PBEsol+DMFT predicts that hcp Nb [P63/mmc] has a largest screened d-shell local moment in the paramagnetic phase of 0.135 μB, a largest instantaneous d-shell magnetic moment of 1.751 μB and a m*/m_band of 1.130.